Formula	Symmetry	Theory	Energy of mixing from MgGaAlSe3Te and MgGaAlS3Te in the P1 structure [meV/atom]
MgGaAlSe2STe	P1	PBEsol+D3	1.085